DFT (r2SCAN) predicts that orthorhombic niobyl phosphate (Pnma) has a density ρ of 3.31 g cm⁻³, a decomposition energy (negative if stable) of -37 meV atom⁻¹ and a crystal binding energy relative to isolated atoms of 6.10 eV per atom.
r²SCAN+rVV10 gives Re2TlO8 (P-1) a bulk elastic modulus of 16 GPa.
r²SCAN+rVV10 gives HfAg3LiTe4 (P-43m) a ΔHf of -0.53 eV per atom.
DFT (r2SCAN) gives Rh3AgSn2 (P-3m1) a magnetization M of 0.00 μB per atom.
DFT (r2SCAN) gives the SrBaSiO4(0001) surface (P3) (remark: may be polar) an E_surf of 1.55 J/m2.
DFT (r2SCAN) gives W6BaN9 (P-62m) a calculated Eg of 0.00 eV.
DFT (r2SCAN) gives PdCe4O9 (Fmmm) a bulk elastic modulus of 182 GPa.
HSE06, as a correction to r²SCAN+rVV10 predicts that the Ba2AsF(102) surface (P21/c) has an ionization potential from the HSE06 hybrid functional of 2.78 eV and a hybrid-functional (HSE06) electron affinity at the most stable facet of 0.84 eV.
DFT (r2SCAN) gives Hf2ZrC2N (Immm) a ΔE_CO* (r2SCAN) of -1.01 eV.
DFT (r2SCAN) predicts that a neutral O vacancy in BaGe4O9 (P321) (O-rich) has a formation energy E_f of 3.58 eV.
hybrid DFT (HSE06) gives CdCu2Ge4S10 (I-42d) a calculated Eg of 2.40 eV.
DFT (PBEsol) predicts that SnIr3Sc4 (P4/mmm) has a density ρ of 10.39 g cm⁻³, a decomposition energy (negative if stable) of 89 meV atom⁻¹ and a density of states at the Fermi level of 0.44 per eV per atom.
DFT (r2SCAN) predicts that ordered Cs0.5Rb0.5InS2 (C2/c) has a ΔHf of -1.19 eV per atom.
r²SCAN+rVV10 gives the (11-23) surface of ArHgXe34 (P-6m2) an E_surf of 0.07 J/m2.
r²SCAN+U predicts that MnMgO2 (I41/amd) has a max. atomic moment of 4.19 μB, a magnetisation μ0M of 0.00 T and a ferromagnetic stabilization energy relative to the lowest competing magnetic order of -59 meV per magnetic atom.
DFT (r2SCAN) gives Ni3WP12 (R-3) (remark: the magnetic order is undecided) a max. atomic moment of 0.25 μB, a magnetisation μ0M of 0.01 T, an absolute spin polarisation at the Fermi level of 27 % and a ferromagnetic stabilization energy relative to the lowest competing magnetic order of 3 meV per magnetic atom.